Calculated properties

1. hexagonal ErH3, hole carriers: HSE06 thermoelectric power at 300 K and a carrier density of 1e+18 cm⁻³ 286 μV K⁻¹, thermoelectric power at 300 K and a carrier density of 1e+19 cm⁻³ 165 μV K⁻¹, thermoelectric power at 300 K and a carrier density of 1e+20 cm⁻³ 47 μV K⁻¹
2. ε-Fe2N: r2SCAN square root of the per-axis mean-square displacement (MSD) of Fe at 0 K 0.042 Å, square root of the per-axis mean-square displacement (MSD) of N at 0 K 0.054 Å
3. C6H4CdN4S2 [P21/m]: r2SCAN+rVV10 mean vibrational wavenumber of the Cd sublattice 103 cm⁻¹, mean vibrational wavenumber of the C sublattice 819 cm⁻¹, mean vibrational wavenumber of the N sublattice 627 cm⁻¹, mean vibrational wavenumber of the H sublattice 1679 cm⁻¹, mean vibrational wavenumber of the S sublattice 231 cm⁻¹
4. BaZrV2O8 [P-3m1, #164], conduction-band electrons: HSE06 + SOC (PF/τ)_max (300 K) 9.8 ×10¹⁰ W/(m K² s), (PF/τ)_max (600 K) 24 ×10¹⁰ W/(m K² s), (PF/τ)_max (900 K) 35 ×10¹⁰ W/(m K² s)
5. Yb2MgSi2 [P4/mbm, #127]: r2SCAN V/N 22 Å^3/atom
6. K3La(AsO4)2 [P2_1, #4]: r2SCAN centre of the most intense infrared absorption band 798 cm⁻¹, absolute infrared intensity of the most intense band 1193 km/mol, total IR intensity 7057 km/mol, highest polar LO phonon frequency 892 cm⁻¹
7. CdIn2SiAs4 [I-42m, #121]: r2SCAN+rVV10 and r2SCAN (remark: signs depend on the cell's orientation) piezoelectric coefficient d14 -1.9 pC/N, piezoelectric coefficient d36 1.9 pC/N
8. d-type KCuF3, calculated at 300 K: r2SCAN intragranular κ_lat along the a axis (grain size 100 nm) 1.6 W m⁻¹ K⁻¹, κL along b in a single 100 nm grain 1.6 W m⁻¹ K⁻¹, c-axis lattice thermal conductivity of a single 100 nm grain 2.4 W m⁻¹ K⁻¹